{"formula": "In3Te4", "sg": "R-3m", "case": "r2SCAN structure", "xc": "PBEsol", "remark": "without dispersion, so weakly bound layers or chains may lie too far apart", "product ρλ of resistivity and mean free path (constant mean free path, along a) [×10⁻¹⁶ Ω m²]": 29.7, "product ρλ of resistivity and mean free path (constant mean free path, along c) [×10⁻¹⁶ Ω m²]": 137, "product ρλ of resistivity and mean free path (constant mean free path, from the conductivity's mean over directions) [×10⁻¹⁶ Ω m²]": 40.2}
{"formula": "L12 Ni3Sn", "case": "r2SCAN structure", "xc": "HSE06", "product ρλ of resistivity and mean free path (constant mean free path) [×10⁻¹⁶ Ω m²]": 28.4}
{"formula": "LaCoGe3", "sg": "I4mm", "case": "r2SCAN structure", "xc": "LAK", "product ρλ of resistivity and mean free path (constant mean free path, along a) [×10⁻¹⁶ Ω m²]": 22.8, "product ρλ of resistivity and mean free path (constant mean free path, along c) [×10⁻¹⁶ Ω m²]": 17.6, "product ρλ of resistivity and mean free path (constant mean free path, from the conductivity's mean over directions) [×10⁻¹⁶ Ω m²]": 20.7}
{"formula": "RbAu4In2", "sg": "I4/mcm", "case": "r2SCAN structure", "xc": "LAK", "product ρλ of resistivity and mean free path (constant mean free path, along a) [×10⁻¹⁶ Ω m²]": 27.6, "product ρλ of resistivity and mean free path (constant mean free path, along c) [×10⁻¹⁶ Ω m²]": 11.6, "product ρλ of resistivity and mean free path (constant mean free path, from the conductivity's mean over directions) [×10⁻¹⁶ Ω m²]": 18.9}
{"formula": "NbIrSi", "sg": "Pnma", "case": "r2SCAN structure, axes b < a < c", "xc": "HSE06", "product ρλ of resistivity and mean free path (constant mean free path, along a) [×10⁻¹⁶ Ω m²]": 56.2, "product ρλ of resistivity and mean free path (constant mean free path, along b) [×10⁻¹⁶ Ω m²]": 41.1, "product ρλ of resistivity and mean free path (constant mean free path, along c) [×10⁻¹⁶ Ω m²]": 60.3, "product ρλ of resistivity and mean free path (constant mean free path, from the conductivity's mean over directions) [×10⁻¹⁶ Ω m²]": 51.1}
{"formula": "MoZn7", "sg": "Fm-3m", "case": "r2SCAN structure", "xc": "PBEsol", "product ρλ of resistivity and mean free path (constant mean free path) [×10⁻¹⁶ Ω m²]": 17.6}
{"formula": "ScRu3C", "sg": "Pm-3m", "xc": "HSE06", "remark": "not checked against measurements", "product ρλ of resistivity and mean free path (constant mean free path) [×10⁻¹⁶ Ω m²]": 15.3}
{"formula": "MoPt2", "sg": "Immm", "case": "r2SCAN structure, axes a < b < c", "xc": "r²SCAN + SOC", "remark": "the lattice has imaginary phonons at 295 K in one or more functionals", "product ρλ of resistivity and mean free path (constant mean free path, along a) [×10⁻¹⁶ Ω m²]": 5.22, "product ρλ of resistivity and mean free path (constant mean free path, along b) [×10⁻¹⁶ Ω m²]": 11.6, "product ρλ of resistivity and mean free path (constant mean free path, along c) [×10⁻¹⁶ Ω m²]": 17.6, "product ρλ of resistivity and mean free path (constant mean free path, from the conductivity's mean over directions) [×10⁻¹⁶ Ω m²]": 8.96}
{"formula": "Nb3Te4", "sg": "P6_3/m", "case": "r2SCAN structure", "xc": "r²SCAN + SOC", "remark": "without dispersion, so weakly bound layers or chains may lie too far apart", "product ρλ of resistivity and mean free path (constant mean free path, along a) [×10⁻¹⁶ Ω m²]": 400, "product ρλ of resistivity and mean free path (constant mean free path, along c) [×10⁻¹⁶ Ω m²]": 17.6, "product ρλ of resistivity and mean free path (constant mean free path, from the conductivity's mean over directions) [×10⁻¹⁶ Ω m²]": 48.6}
{"formula": "Zr2Ni12P7", "sg": "P-6", "case": "r2SCAN structure", "xc": "LAK", "product ρλ of resistivity and mean free path (constant mean free path, along a) [×10⁻¹⁶ Ω m²]": 58.9, "product ρλ of resistivity and mean free path (constant mean free path, along c) [×10⁻¹⁶ Ω m²]": 23.3, "product ρλ of resistivity and mean free path (constant mean free path, from the conductivity's mean over directions) [×10⁻¹⁶ Ω m²]": 39.0}
{"formula": "V2Al5Ge5", "sg": "Cmcm", "case": "r2SCAN structure, axes a < c < b", "xc": "PBEsol", "product ρλ of resistivity and mean free path (constant mean free path, along a) [×10⁻¹⁶ Ω m²]": 42.2, "product ρλ of resistivity and mean free path (constant mean free path, along b) [×10⁻¹⁶ Ω m²]": 26.7, "product ρλ of resistivity and mean free path (constant mean free path, along c) [×10⁻¹⁶ Ω m²]": 22.8, "product ρλ of resistivity and mean free path (constant mean free path, from the conductivity's mean over directions) [×10⁻¹⁶ Ω m²]": 28.6}
{"formula": "LiIrAl2", "sg": "Fm-3m", "case": "r2SCAN structure", "xc": "r2SCAN", "product ρλ of resistivity and mean free path (constant mean free path) [×10⁻¹⁶ Ω m²]": 8.45}
{"formula": "LaOs2B2", "sg": "Fddd", "case": "r2SCAN structure, axes a < b < c", "xc": "LAK", "product ρλ of resistivity and mean free path (constant mean free path, along a) [×10⁻¹⁶ Ω m²]": 46.1, "product ρλ of resistivity and mean free path (constant mean free path, along b) [×10⁻¹⁶ Ω m²]": 19.7, "product ρλ of resistivity and mean free path (constant mean free path, along c) [×10⁻¹⁶ Ω m²]": 22.0, "product ρλ of resistivity and mean free path (constant mean free path, from the conductivity's mean over directions) [×10⁻¹⁶ Ω m²]": 25.4}
{"formula": "Li2IrIn", "sg": "F-43m", "case": "r2SCAN structure", "xc": "r²SCAN + SOC", "product ρλ of resistivity and mean free path (constant mean free path) [×10⁻¹⁶ Ω m²]": 11.8}
{"formula": "Pt2CuAl", "sg": "P4/mmm", "case": "r2SCAN structure", "xc": "HSE06", "product ρλ of resistivity and mean free path (constant mean free path, along a) [×10⁻¹⁶ Ω m²]": 22.9, "product ρλ of resistivity and mean free path (constant mean free path, along c) [×10⁻¹⁶ Ω m²]": 13.6, "product ρλ of resistivity and mean free path (constant mean free path, from the conductivity's mean over directions) [×10⁻¹⁶ Ω m²]": 18.7}
{"formula": "LiPt", "sg": "P-6m2", "xc": "r²SCAN + SOC", "remark": "not checked against measurements", "product ρλ of resistivity and mean free path (constant mean free path, along a) [×10⁻¹⁶ Ω m²]": 7.82, "product ρλ of resistivity and mean free path (constant mean free path, along c) [×10⁻¹⁶ Ω m²]": 37.2, "product ρλ of resistivity and mean free path (constant mean free path, averaged over directions) [×10⁻¹⁶ Ω m²]": 10.6}